Computed values

With mTASK, we obtain for Zr substituting for Ta (site 2 of 2) in Ta4GaGeC2 [P-6m2] (1 in 16) a density of states within about 0.4 eV of the Fermi level of 0.355 states/eV per atom.